Simulation summary

According to r2SCAN meta-GGA, Mg8Si3Ge (Pm-3m) has a formation energy from the elements of -0.24 eV per atom.

According to r2SCAN meta-GGA, the Ge_Bi defect in BiCuAu5 (P4/mmm) (1 in 4) has an electronic DOS in a window of about ±0.4 eV centered on the Fermi energy of 0.334 states/eV per atom.

According to HSE06 hybrid DFT, MoTa3As3P (Cm) has a calculated energy band gap of 0.00 eV.

At the rMS-RPBEl level, the S_Ni^0 defect (site 1 of 2) in GaNi2S3 (Cc) (36-atom cell, from the pure elements) (remark: doubtful: it includes the strain energy of another functional's geometry) shows an energy of formation of 1.92 eV.

At the AM05 level, the (100) surface of Al4Cr3 (I4/mmm) (4.5 Å film) (remark: doubtful: it includes the strain energy of another functional's geometry) shows a surface formation energy of 2.42 J m⁻².

According to DFT (PBEsol), AlGa5Co6 (Cmmm) has an average volume per atom of 11.4 Å³ per atom.

According to HSE06 hybrid DFT, Hg substituting for In in BaAuZnIn (R3m) (1 in 8) has an electronic DOS in a window of about ±0.4 eV centered on the Fermi energy of 0.542 states/eV per atom.

According to rSCAN, Ir2BaB2 (I4/mmm) has an electronic DOS in a window of about ±0.2 eV centered on the Fermi energy of 0.235 states/eV per atom.